Calculated properties

According to PBEsol+DMFT, Ti3In2 in R-3m has a long-time d-shell moment in the paramagnet (maximum over sites) of 0.432 Bohr magnetons, a largest unscreened (instantaneous) d-shell local moment of 1.710 Bohr magnetons and an effective mass enhancement of 1.383.
According to PBEsol+DMFT, Mg2NiAg (110) in #225 (film thickness 4.5 Å) has a long-time d-shell moment in the paramagnet (maximum over sites) of 0.060 Bohr magnetons, a largest unscreened (instantaneous) d-shell local moment of 0.859 Bohr magnetons and an effective mass enhancement of 1.158.